Calculated properties

formula & space group & system & functional & formation energy from the elements [eV per atom] \\
\hline
KMnBO3 & P213 & - & r²SCAN+U & -2.34 \\
Ge2 Li1 N3 & Cc & - & r2SCAN meta-GGA & -0.43 \\
As2 Br2 I1 S3 & P1 & - & r²SCAN+D4 & -0.04 \\
Cu1 Ga1 Se3 Zn1 & Cc & - & r2SCAN meta-GGA & -0.65 \\
Cl6 Li2 Tc1 & R$\bar{3}$ & - & r2SCAN meta-GGA & -1.51 \\
Co2 Ni1 S4 Si1 & I$\bar{4}$2m & - & r2SCAN meta-GGA & -0.51 \\
Ag2 Hg1 S2 & Pnnm & - & r²SCAN+D4 & -0.13 \\
Ag1 Te6 Zr3 & R$\bar{3}$ & - & r²SCAN+rVV10 & -0.92 \\
Ba1 Li2 O3 & P4/mmm & - & r2SCAN meta-GGA & -1.90 \\
C$_4$H$_8$S$_2$ & P$\bar{1}$ & - & r²SCAN+rVV10 & -0.11 \\
Li10Mn8Ni9Ge9 & I-4m2 & - & r2SCAN meta-GGA & -0.28 \\
P6 Si1 Zr2 & P$\bar{6}$2m & no spin & r2SCAN meta-GGA & -0.52 \\
Ni1 Pt1 S2 & P4$_2$/m & - & r2SCAN meta-GGA & -0.47 \\
Sc2BrCl2 & C2/m & - & r2SCAN meta-GGA & -1.86 \\
Mg1 Mn2 Pd4 Sb1 & P4/mmm & - & r2SCAN meta-GGA & -0.53 \\
B3 Fe7 & P6$_3$mc & - & r2SCAN meta-GGA & -0.15 \\